Simulation summary

| Compound | Symmetry | Theory | Remark | CBM effective mass [m_e] |
|---|---|---|---|---|
| Ba5SrB2P2O6 | P-6m2 | MS-PBEl | - | 0.96 |
| CsHSe3 | P21 | HSE06 | - | 0.91 |
| Sn2ZrHfO8 | Immm | EV93 | - | 0.40 |
| InIrBe4 | F-43m | r2SCAN | doubtful: the gap is so narrow that the bands may be inverted | 2.46 |
| Pt3ZrS8 | P-3m1 | r²SCAN+rVV10 | - | 0.63 |
| Pb6S3Se2Te | P3m1 | TASK | - | 0.41 |
| Cs3KRb2Au3F3 | Cm | r2SCAN | - | 0.50 |
| MgSnP2O8 | C2/m | PBEsol | - | 0.55 |
| YLiTe2 | R3m | rVV10 | - | 2.38 |
| Sn3Cd2HgTe6 | P3m1 | r2SCAN | - | 0.14 |
| LiNaRb2S2 | P-4m2 | r²SCAN-L | - | 0.33 |
| TaRb3TeSePo2 | Cm | r²SCAN+D3(BJ)-ATM | - | 0.96 |